Simulation summary

r²SCAN gives wurtzite GaN in which Mg replaces 4.17% of the cations and O replaces 4.17% of the anions (σ = 0, Ga46Mg2N46O2 SQS (one configuration), homogeneous P reversal, wurtzite → h-BN-like → inverted wurtzite) a spontaneous polarization (half the charge switched along c) of 130.3 μC/cm².

PBEsol gives wurtzite AlN with Sc on 25% of the cation sites ((0001) film at -1% biaxial strain, one quasi-random Al36Sc12N48 cell, uniform polarization reversal through the layered hexagonal structure) a spontaneous polarization (half the charge switched along c) of 121.9 μC/cm².

r2SCAN+rVV10 gives wurtzite Al0.67Sc0.33N containing 2.08 at.% yttrium relative to total cations (σ = 0, Al31Sc16YN48 SQS (one configuration), homogeneous P reversal, wurtzite → h-BN-like → inverted wurtzite) a spontaneous polarization (half the charge switched along c) of 108.7 μC/cm², a mean travel of the anions relative to the cations of 1.045 Å and an effective charge of an anion over its travel of -3.02 e.

PBEsol predicts that wurtzite GaN containing 33.3 at.% scandium relative to total cations (-2% biaxially strained (0001) film, disorder represented by a single Ga32Sc16N48 SQS, concerted polarization flip through the flat-layered hexagonal structure) has a spontaneous polarization (half the charge switched along c) of 126.9 μC/cm².

LDA predicts that wurtzite-type Al0.75Sc0.25N containing O at 6.25% of anion sites and charge-balancing cation vacancies at 2.08% of cation sites (σ = 0, Al35Sc12N45O3 SQS (one configuration), homogeneous P reversal, wurtzite → h-BN-like → inverted wurtzite) has a spontaneous polarization (half the charge switched along c) of 112.6 μC/cm².

LDA predicts that wurtzite Al0.75Sc0.25N containing 16.7 at.% gallium relative to total cations (-1% biaxially strained (0001) film, disorder represented by a single Al28Sc12Ga8N48 SQS, concerted polarization flip through the flat-layered hexagonal structure) has a spontaneous polarization (half the charge switched along c) of 125.9 μC/cm².

r²SCAN predicts that wurtzite ZnO ((0001) film at -1% biaxial strain, uniform polarization reversal through the layered hexagonal structure) has a spontaneous polarization (half the charge switched along c) of 89.2 μC/cm².

LDA gives wurtzite ZnO with Mg on 66.7% of the cation sites ((0001) film at -1% biaxial strain, one quasi-random Mg32Zn16O48 cell, uniform polarization reversal through the layered hexagonal structure) a spontaneous polarization (half the charge switched along c) of 84.9 μC/cm².